First-principles data

When CoPt<sub>2</sub>Ni in Pmmm, No. 47 ((100) plane strained biaxially by +1.5%) is calculated with PET-OMat-S (machine-learned potential), the energy relative to the unstrained cell is 6.824 meV/atom and the mean in-plane stress, positive in tension is 5.388 GPa.
When GeBi<sub>2</sub>S<sub>2</sub>Te<sub>2</sub> in Cm, No. 8 is calculated with r²SCAN, the electron effective mass is 0.17 m_e.